Simulation summary

According to ωB97M-V//ωB97X-D3(BJ), gaseous GaMe(CF3) (name: methyl(trifluoromethyl)gallium) has a root-mean-square radius of the orbital emptied on vertical ionisation of 1.8 Å.

According to ωB97M-V//ωB97X-D3(BJ), gaseous SiH(CF3) (name: hydrido(trifluoromethyl)silicon) has a root-mean-square radius of the orbital emptied on vertical ionisation of 1.7 Å.

At the ωB97M-V//ωB97X-D3(BJ) level, gaseous BCl(AsH3) (name: (arsine)chloroboron) shows a root-mean-square radius of the orbital emptied on vertical ionisation of 2.1 Å.

According to ωB97M-V//ωB97X-D3(BJ), gaseous SiMe(OEt)2 (name: diethoxo(methyl)silicon) has a root-mean-square radius of the orbital emptied on vertical ionisation of 1.7 Å.